Computed values

crystal	space group	theory	volume [Å³/atom]
Sc3Se3S	P-1	r2SCAN+rVV10	21.8